Calculated properties

* Fe4RhGa5 [P4/mmm]: DFT (PBEsol) DOS within ~0.2 eV of E$_F$ 0.915 states/eV per atom, DOS spin polarization near E$_F$ -65.62 %, largest local magnetic moment (spin contribution) 0.815 Bohr magnetons, MAE (positive for easy axis) 0.012 meV atom⁻¹, magnetocrystalline anisotropy energy per unit volume (positive values favor an easy axis) 0.161 MJ/m³, m$_L$ (most magnetic element) 0.034 Bohr magnetons
* CrCo$_2$PtN [P4/mmm]: SevenNet-l3i5 (machine-learned potential) lowest zone-center optical phonon frequency (negative if imaginary) -35.23 cm-1
* β-Co, -3% uniaxial strain along [001]: WC net magnetic moment μ 1.62 μB per atom [experimental value: unstrained Co (close-packed cubic, Fm-3m): saturation moment per atom 1.7 μB]
* ordered ZnTe$_{0.4}$S$_{0.2}$Se$_{0.4}$ [P1], P1 order with 50% unlike pairs: DFT (PBEsol) volume 23.7 Å^3/atom
* Ba$_2$Bi$_2$O$_7$ [C2/m], -3.6% biaxial strain in the (010) plane: r2SCAN meta-GGA theoretical E$_g$ (direct) 1.744 eV
* YAgO$_2$ [P6$_3$/mmc]: PET-MAD-S 1.6 (machine-learned potential) G$_{VRH}$ 35.51 GPa, Hill Young's modulus E$_H$ 96.45 GPa, elastic modulus C$_{11}$ 184.7 GPa, elastic modulus C$_{12}$ 62.76 GPa, elastic modulus C$_{13}$ 70.26 GPa, elastic modulus C$_{33}$ 256.0 GPa
* CoCu15 [P-6m2]: DFT-LDA DOS within ~0.4 eV of E$_F$ 0.573 states/eV per atom, largest local magnetic moment (spin contribution) 0.001 Bohr magnetons, DOS spin polarization near E$_F$ -24.47 %
* Ni$_3$Ag$_6$InSb [Cm]: SOGGA DOS within ~0.4 eV of E$_F$ 0.540 states/eV per atom
* C$_7$H$_8$O$_2$Te [P$\bar{1}$]: HSE06+D3(BJ) theoretical electronic band gap 2.87 eV
* Ta$_6$W$_5$Ru [Immm]: DFT (PBEsol) DOS within ~0.4 eV of E$_F$ 0.537 states/eV per atom, G$_{VRH}$ 110.0 GPa, Hill Young's modulus E$_H$ 290.3 GPa, polycrystalline Poisson's ratio ν (Hill average) 0.319, longitudinal sound speed in the polycrystalline material 4.816 km/s, transverse sound velocity v$_t$ of the polycrystalline aggregate 2.483 km/s
* Pt$_3$Rh$_2$Al [Cmmm], on the lattice of Pt3Cu2Al: HSE06 hybrid DFT DOS within ~0.4 eV of E$_F$ 0.798 states/eV per atom
* HfZrNiCo [F-43m]: r2SCAN meta-GGA (remark: doubtful: a missing or small moment may come from starting with too little spin, or none) theoretical density 10.18 g/cm³, ⟨d$_{NN}$⟩ 2.737 Å, a-axis lattice constant 6.322 Å, average Ni-site bond length (8 nearest neighbors) 2.737 Å